DFT results

crystal & symmetry & case & theory & result \\
\hline
AgCrSeTe & R3m & (11-20) surface, 8.6 Å film & PBEsol & DOS within ~0.2 eV of E$_F$ 0.443 states/eV per atom; spin polarization near the Fermi level 97.37 %; largest single-site spin moment (m$_{max}$) 3.082 μB \\
LiIr & P-6m2 & (11-20) surface, 7.9 Å film & RPBE & DOS within ~0.2 eV of E$_F$ 0.787 states/eV per atom \\
YNbSe4 & P2/m & sheet, 1 layer & PBE+D3(BJ) & DOS within ~0.2 eV of E$_F$ 0.158 states/eV per atom \\
ordered Hf$_{0.75}$Zr$_{0.25}$N(100) & Imm2 & 4.8 Å thin film & r2SCAN & DOS within ~0.2 eV of E$_F$ 0.618 states/eV per atom \\
Au3AgIn & P3m1 & - & PBE & DOS within ~0.2 eV of E$_F$ 0.331 states/eV per atom; elastic tensor component C$_{11}$ 90.23 GPa; elastic tensor component C$_{12}$ 101.7 GPa; elastic tensor component C$_{13}$ 73.19 GPa; elastic tensor component C$_{33}$ 112.7 GPa; elastic tensor component C$_{44}$ 7.96 GPa \\
PdNi$_3$(110) & Pmmm & 8.3 Å thin film & WC & DOS within ~0.2 eV of E$_F$ 1.717 states/eV per atom; spin polarization near the Fermi level -82.26 %; largest single-site spin moment (m$_{max}$) 0.753 μB \\
PtPdNi$_2$Si$_2$(11$\bar{2}$0) & P3m1 & 7.7 Å thin film & LDA & DOS within ~0.2 eV of E$_F$ 0.513 states/eV per atom \\
NbMoS$_4$ & Cm & - & r2SCAN & DOS within ~0.2 eV of E$_F$ 0.461 states/eV per atom \\
NiCu & P-6m2 & (11-20) surface, 4.9 Å film & PBEsol & DOS within ~0.2 eV of E$_F$ 1.190 states/eV per atom; spin polarization near the Fermi level -55.42 %; largest single-site spin moment (m$_{max}$) 0.430 μB \\
Ni$_2$AuIn$_2$(11$\bar{2}$0) & P3m1 & 8.6 Å thin film & PBEsol & DOS within ~0.2 eV of E$_F$ 0.537 states/eV per atom \\
SrCo$_2$As$_2$(101) & I4/mmm & 3.7 Å thin film & r2SCAN & DOS within ~0.2 eV of E$_F$ 1.459 states/eV per atom \\
PtCuAl$_4$(110) & Cmme & 4.4 Å thin film & PBE & DOS within ~0.2 eV of E$_F$ 0.295 states/eV per atom \\